First-principles data

Calculations on Rb2Pt3O4 in R-3m with r2SCAN+rVV10 yield a D_calc of 7.87 g/cc, an energy above the convex hull of competing phases of 146 meV per atom and an energy of cohesion of 4.30 eV per atom.